Computed values

formula, case, functional, remark, result
HfBr4 on an amorphous SiO2 film surface with [OH] = 4.1 nm⁻², "intact molecule, surface coverage 0.69 nm^-2", HSE06-D3//r2SCAN+rVV10, "the same calculation in r2SCAN+rVV10 missed its lab check; distant slab atoms move, so it may depend on the cell's size; one small patch, and a learned potential made the glass; the surface is metastable, as it has a lower form", binding energy to the surface (negative if bound) -1.40 eV
"SiMe3(NMe2) adsorbed on Si(111), with one CH3 on each top Si atom", "intact molecule, surface coverage 0.87 nm^-2", RPBE-D3//r2SCAN+rVV10, not checked against measurements, binding energy to the surface (negative if bound) -0.41 eV
Mo(CO)6 adsorbed on H-precovered Mo(110) with 4.6 H atoms per nm², in-plane cell area 1.75 nm², RPBE//rev-vdW-DF2, the same calculation in rev-vdW-DF2 missed its lab check on clean surfaces, ΔE_ads (negative for stable adsorption) -2.11 eV; coverage-induced change in adsorption energy from the clean surface (positive if weaker) -0.06 eV
adsorbed Si2Cl6 on a fluorinated wz-ZnO (10-10) surface carrying 11.9 F atoms per nm², "intact molecule, surface coverage 0.75 nm^-2", rev-vdW-DF2//r2SCAN+rVV10, "not checked against measurements; the surface is metastable, as it has a lower form; at best metastable, as a reacted form is lower in r2SCAN+rVV10", binding energy to the surface (negative if bound) -0.52 eV